{"formula": "hexagonal Ba2Pt3Zn6", "sg": "P-62m", "case": "(10-10) face, 6.8 Å thick film", "xc": "GGA-PBEsol", "electronic density of states near the Fermi level (within about 0.2 eV) [states/eV per atom]": 0.417}
{"formula": "YScPt", "sg": "P-62m", "case": "(10-10) surface, 6.1 Å film", "xc": "HSE", "remark": "doubtful: it includes the strain energy of another functional's geometry", "specific surface energy [J m⁻²]": 1.33}
{"formula": "hexagonal UPdSn", "sg": "P6_3/mmc", "case": "(10-10) face, 12.8 Å thick film", "xc": "GGA-PBEsol", "electron work function [eV]": 4.70}
{"formula": "trigonal W2MoSe2Te4", "sg": "P3m1", "case": "neutral Te vacancy defect (site 4 of 4), supercell size: 36 atoms, reference: pure elements", "xc": "rev-vdW-DF2", "defect formation enthalpy ΔHf [eV]": 2.32}
{"formula": "tetragonal Ca4GeS5", "sg": "I4", "case": "(1 0 0) face, 8.9 Å thick film", "xc": "GGA-PBEsol", "ionisation energy [eV]": 4.28}
{"formula": "rhombohedral Zr2VFe3", "sg": "R-3m", "case": "Ta substituting for Zr, substituted fraction x = 1/8", "xc": "MS-B86bl", "remark": "doubtful", "electronic density of states near the Fermi level (within about 0.4 eV) [states/eV per atom]": 0.950, "spin polarization near EF [%]": 0.17, "total spin moment ms of the cell [μB]": 13.54, "maximum site-projected spin moment [μB]": 1.972}
{"formula": "tetragonal Mn3FeCo4", "sg": "P4/mmm", "xc": "r²SCAN", "electronic density of states near the Fermi level (within about 0.4 eV) [states/eV per atom]": 0.651, "spin polarization near EF [%]": 53.99, "maximum site-projected spin moment [μB]": 3.181}
{"formula": "Co4Cu", "sg": "R-3m", "xc": "r²SCAN", "electronic density of states near the Fermi level (within about 0.2 eV) [states/eV per atom]": 0.638, "spin polarization near EF [%]": -59.89, "maximum site-projected spin moment [μB]": 1.843}